Al2ZnMgGeTe3 (space group Pc, no. 7) was studied in a search for surface states (r2SCAN), where its semilocal-DFT surface bandgap equals 1.62 eV.